1. Tl3La2UTe6 (C2/m, No. 12): r²SCAN+rVV10 shifted to the HSE06 gap calculated onset above band gap 0.03 eV, onset of direct absorption at 10 per μm 3.12 eV, direct absorption at 589 nm 3.2 per μm, efficiency of an ideal solar cell 0.5 μm thick by direct absorption 32.3 %
2. Y8Ge3PSe3 (R-3m, No. 166): r²SCAN+rVV10 plasma frequency 2.16 eV, rms Fermi velocity 3.90 ×10⁵ m/s, resistivity times mean free path 44.6 ×10⁻¹⁶ Ω m², lowest plasma frequency 2.11 eV, highest plasma frequency 2.18 eV, resistivity times mean free path along best axis 44.0 ×10⁻¹⁶ Ω m²
3. Rb2PdCl2F4 (I4/mmm, No. 139): r²SCAN hole mass (in the ab plane) 4.5 m_e, hole mass (along c) 2.6 m_e
4. TaRhSe4 (Pmn2_1, No. 31): r²SCAN+rVV10 mean Bader charge (Rh) 0.19 e, mean Bader charge (Ta) 1.86 e, mean Bader charge (Se) -0.51 e
5. Ba2PbO3 (P-1, No. 2): HSE06 calculated least direct gap 3.73 eV, calculated band gap with spin-orbit coupling 3.61 eV, calculated least direct gap with spin-orbit coupling 3.70 eV
6. C15 Laves phase CeIr2: r²SCAN volume 18.2 Å³/atom
7. Sr3Rh3Cu8 (Immm, No. 71): r²SCAN colour CIELAB (L*) 78, colour CIELAB (a*) 0.00, colour CIELAB (b*) 1, colour CIELAB (C*) 1
8. KMn2O4 (P-1): r²SCAN+U mean electron mass 1.80 m_e